First-principles data

Calculations on a regular Si atom (as a self-trapping site) near the interface of SiO2 on Si(001) (model 2) (2.2 Å into the amorphous SiO2 from interface 2, at a site bonded to 4 O, Fermi level at the VBM of Si) with HISS (remark: one site in one model; not checked against measurements) yield a formation energy from the neutral site as built (charge 0) of 0.00 eV.
With HSE06, we obtain for a regular Si atom (as a self-trapping site) near the interface of SiO2 on the polar faces of 4H-SiC (1.4 Å into the amorphous SiO2 from interface 1, the Si face, (0001), of 4H-SiC against SiO2, at a site bonded to 4 O, Fermi level at the VBM of 4H-SiC) (remark: one site in one model; not checked against measurements) a formation energy from the neutral site as built (charge 0) of 0.00 eV.
Calculations on an intact Sn–Al bond near the interface of amorphous Al2O3 on a SnO(001) substrate (0.7 Å into the SnO from interface 1, at a site bonded to 1 Al + 4 O, Fermi level at the VBM of SnO) with r²SCAN+rVV10 (remark: one site in one model; not checked against measurements) yield a formation energy from the neutral site as built (charge 0) of 0.00 eV.
With HSE06, we obtain for a regular Hf atom (as a self-trapping site) near the interface of La-doped HfO2/SiO2 on Si(001) (3.9 Å into the amorphous HfO2 from interface 2, the first interface of SiO2 with HfO2, at a site bonded to 5 O, Fermi level at the VBM of Si) (remark: one site in one model; not checked against measurements) a formation energy from the neutral site as built (charge 0) of 0.00 eV.